Computed values

crystal; symmetry; theory; reflectance at a wavelength of 450 nm [%]; reflectance at a wavelength of 550 nm [%]; reflectance at a wavelength of 633 nm [%]; reflectance at a wavelength of 650 nm [%]
Nb12PdAl3; Pmmm, orthorhombic; r²SCAN; 58; 62; 65; 65
SrMgCu10; Pmmm, orthorhombic; r²SCAN; 58; 64; 72; 73
SrCo2Si; R-3m, rhombohedral; r²SCAN; 46; 50; 55; 58
Pd12Sn3Te; P4/mmm, tetragonal; r²SCAN; 63; 66; 65; 64
YSc2P3; Immm, orthorhombic; r²SCAN; 38; 39; 40; 41
Y3NiIn3Ga2; P-62m, hexagonal; r²SCAN; 47; 47; 58; 57
LaYIr2Ga4; Amm2, orthorhombic; r²SCAN; 46; 55; 53; 53
Mn2GaSe4; Fd-3m, cubic; r²SCAN; 29; 24; 18; 17